Simulation summary

C<sub>11</sub>H<sub>8</sub>N<sub>4</sub>O<sub>7</sub> (#2)
functional: r²SCAN+rVV10 shifted to the HSE06 gap
real part of the refractive index at 589 nm with the electric field 21° off the a axis: 1.56
index of refraction at 29° to the b-axis for a wavelength of 589 nm: 2.12
refractive index at 589 nm at 39° to the c axis: 2.42

Cs<sub>3</sub>Ti<sub>2</sub>Br<sub>9</sub> (#36)
functional: r²SCAN+U+rVV10 shifted to the HSE06 gap
theoretical absorption onset relative to the band gap: 0.17 eV
threshold energy for direct absorption of 10 per micrometer: 3.84 eV
α at 589 nm (direct transitions only): 0.00 per μm
ideal solar cell efficiency η (thickness L = 0.5 μm, direct absorption): 7.7 %

Ti6FeNi (I4/mmm)
functional: r²SCAN
mean Bader effective charge Q<sub>B</sub> of Ti: 0.50 e
mean Bader effective charge Q<sub>B</sub> of Fe: -1.46 e
mean Bader effective charge Q<sub>B</sub> of Ni: -1.53 e

HfTcFeSb (#216)
functional: r²SCAN
Sb 5s electron count per atom (filled states): 1.4
centre of gravity of the occupied Sb 5s states with respect to the top of the valence band: -11.33 eV
Sb 5p electron count per atom (filled states): 3.3
centre of gravity of the occupied Sb 5p states with respect to the top of the valence band: -5.19 eV

Rb<sub>2</sub>KCdF<sub>5</sub> (#71)
functional: r²SCAN
mean Bader effective charge Q<sub>B</sub> of Rb: 0.89 e
mean Bader effective charge Q<sub>B</sub> of K: 0.92 e
mean Bader effective charge Q<sub>B</sub> of Cd: 1.46 e
mean Bader effective charge Q<sub>B</sub> of F: -0.83 e

Cs2Zn3ScF12 (R-3m)
functional: r²SCAN
heat of formation: -3.0 eV/atom

CaMgCu<sub>2</sub>P<sub>2</sub> (#164)
functional: r²SCAN
distance between the nearest copper and phosphorus atoms: 2.29 Å
distance between the nearest magnesium and copper atoms: 2.78 Å
distance between the nearest calcium and phosphorus atoms: 3.00 Å

Zr<sub>2</sub>Ti<sub>5</sub>Co<sub>2</sub>Zn (#127)
functional: r²SCAN
mean Bader basin volume V<sub>Bader</sub> of Zr: 19.5 Å^3
mean Bader basin volume V<sub>Bader</sub> of Ti: 12.9 Å^3
mean Bader basin volume V<sub>Bader</sub> of Co: 20.4 Å^3
mean Bader basin volume V<sub>Bader</sub> of Zn: 22.0 Å^3

Ni<sub>3</sub>Ge<sub>2</sub> (#62)
functional: r²SCAN
atomic volume: 12 Å³ per atom

Sr<sub>3</sub>Pd<sub>8</sub>Pt (#166)
functional: r²SCAN
Sr 4d PDOS at E<sub>F</sub> (states/eV/Sr atom): 0.14
Pd 4d PDOS at E<sub>F</sub> (states/eV/Pd atom): 0.82
Pt 5d PDOS at E<sub>F</sub> (states/eV/Pt atom): 0.99

Th2TaNbN6 (P21/c)
functional: r²SCAN
distance to the convex hull: 6 meV per atom
cohesive energy per atom: 7.15 eV/atom
calculated density: 10.4 g/cm^3
energy of formation including the spin-orbit interaction: -1.647 eV/atom

Zr<sub>3</sub>SiN (#63)
functional: r²SCAN
bulk modulus B: 170 GPa